{"formula": "Ca2(C2O4)(O2)", "sg": "C2/m", "experiment": "CaCO3 (limestone (calcite), R-3c): formation enthalpy -1206.9 kJ/mol (298.15 K)", "xc": "r²SCAN", "energy of formation [eV/atom]": -1.96}
{"formula": "CuMgCrTe₃", "sg": "P6₃mc, No. 186", "xc": "r2SCAN+rVV10", "density [g/cm³]": 5.44, "energy above competing phases [meV/atom]": 149, "cohesive energy [eV/atom]": 3.29, "states at Fermi level [per eV per atom]": 0.22}